| Formula | Space group | Case | Method | Remark | Result |
|---|---|---|---|---|---|
| tetragonal In₂AlAs₃ | I4̄m2 | neutral In self-interstitial, 30 atoms per supercell, pure elements as reference | PBE+D3(BJ) | doubtful: it includes the strain energy of another functional's geometry | formation enthalpy 2.47 eV |
| CsCl-type GdCd(110) | - | 21.0 Å thick layer | PBEsol | - | mean nearest-neighbor separation 3.193 Å; extent of the slab's atomic coordinates along the surface normal 18.40 Å; minimum atomic pair distance r_min 3.175 Å |
| monoclinic CoSb₂(001) | P2₁/c | 5.8 Å thick layer | LDA | - | E_surf 1.07 J m⁻² |
| rhombohedral VTaC₂(112̄0) | R3̄m | 9.2 Å thick layer | PBEsol | - | work function φ 4.23 eV |